Computed values

According to DFT-PBEsol, zinc-blende GaSb [F-43m] (+1.5% biaxial strain in the (110) plane) has a V/N of 29.1 Å3/atom. At the DFT-PBEsol level, Al$_{2}$Ru$_{3}$Ti [P$\bar{3}$m1, trigonal] shows a lowest zone-center optical phonon frequency (negative if imaginary) of 176.4 cm⁻¹, a basal-plane ρ$_{e}$-ph at 300 K of 14.12 micro-ohm cm, a c-axis ρ$_{e}$-ph at 300 K of 17.42 micro-ohm cm, a dimensionless electron–phonon coupling λ$_{el}$-ph of 0.268 and a mean free path of electrons at 300 K of 8.125 nm. According to DFT-PBE, ordered In$_{0.5}$Al$_{0.5}$N [R3m, rhombohedral] ((0001) in-plane biaxial strain of +0.8%) has an effective mass of electrons of 0.13 m_e. At the HSE06@PBE level, ordered Ga$_{0.5}$Al$_{0.5}$N [P3m1, trigonal] shows a theoretical band gap of 4.11 eV.